DFT results

At the RPBE level, N impurity at the fcc Ir Σ9 (221)[1-10] symmetric tilt GB (solute coverage 1.13 atoms/nm²) (remark: the same calculation in r2SCAN missed its lab check) shows a segregation energy from its most stable site in bulk Ir (negative if bound) (most stable site) of -1.08 eV.